Calculated properties

Calculations on interfacial Pt in the Cu(111)/SiO₂(0001) coincidence interface (crystalline SiO₂, α-quartz structure, O-terminated) (solute on the most open Cu site, one per 0.66 nm², 4:1 cell match, 0° rotation, SiO₂ strain 2.8% and 2.8%) with r2SCAN (remark: not checked against measurements; an idealized interface, with no sites tried inside the SiO2) yield a segregation energy from a substitutional site in bulk Cu (negative if bound) of 1.57 eV.
With r2SCAN+rVV10, we obtain for the band of the C-H stretch of CH bonded to two C (4 modes per cell) at the reacting site after the step RuCp2 → Ru(C5H5)* + C5H5* on bare Al(111) (1.1 nm² cell) (remark: such values missed their lab check in r2SCAN+rVV10; the product may have lower forms) a harmonic wavenumber of the band's lowest mode of 3178 cm-1 and a harmonic wavenumber of the band's highest mode of 3209 cm-1.
With HSE06 (partly with r2SCAN force constants) + T-matrix, we obtain for gallium-site zirconium (ZrGa) in rhombohedral IGZO (R3m) (ordered structure, +1 charge state) (remark: not checked against measurements; the defect's scattering is probably a little low; a charged defect's resonance can depend on the cell's size; the real, disordered material conducts heat much less well) a lowest resonant phonon-scattering frequency (sharp or broad, from the scattering phase shifts) of 3.1 THz.
With PBE0-D3(BJ)//ωB97X-D3(BJ), we obtain for the gas-phase ligand exchange Ta(N(CH3)2)5 + Al(CH3)3 → Ta(N(CH3)2)4(CH3) + Al(N(CH3)2)(CH3)2 (remark: not checked against measurements) a reaction enthalpy at 298 K of -5.7 kJ/mol.
With RPBE//r2SCAN+rVV10, we obtain for the etch step (*O)3SiF + HCl(g) + NH3(g) → (*O)2SiClF + *OH + NH3(g) (HCl breaking the Si-O back bond, with NH3 as the proton's relay) on low-cristobalite SiO₂(101) carrying 4.9 single silanol (≡Si–OH) sites per nm² (supercell cross-section 1.63 nm²) (remark: not checked against measurements; the product is barely a minimum) a reaction energy (from the separated reactants to the adsorbed products, before desorption) of 1.03 eV.
Calculations on the third transition state (TS3) on the pathway in which OH⁻ attacks SiF₃-NHCH₃ (a cluster representing SiCN) in water and cleaves its Si–N bond (3 further explicit waters, etchant at 1 mol/L, associative path; at this point: 3 H transfers) with B3LYP-D4/C-PCM yield a Si-N distance (bond to the leaving group) of 1.853 Å and a magnitude of the imaginary frequency of 893 cm-1.
Calculations on an In atom (bonded to 5 O; to 6 O without the defect; 2.23 Å from the defect) at an O vacancy (charge 0; the missing O was bonded to 4 In; nearest metals In at 1.6 Å, In at 2.2 Å, In at 2.2 Å, In at 2.6 Å and In at 3.6 Å) in amorphous In-Ga oxide (In:Ga = 2:1) with LAK on r2SCAN geometries (remark: such values missed their lab check, which had only other elements; a learned potential made the glass) yield a quadrupole coupling C_Q of ¹¹⁵In of 244 MHz.
Calculations on the sublimation Al3(C6H18PSi2)3H6(s) → Al3(C6H18PSi2)3H6(g) (C6H18PSi2 has SMILES C[Si](C)(C)[P-][Si](C)(C)C) (molecular crystal, space group P63) with r2SCAN-D4//rev-vdW-DF2 (remark: the same calculation in rev-vdW-DF2 missed its lab check on differences between like compounds) yield a static sublimation energy (no vibrations) of 143.6 kJ/mol, a sublimation enthalpy at 298 K of 139.6 kJ/mol and a D4 dispersion part of the static sublimation energy of 105.5 kJ/mol.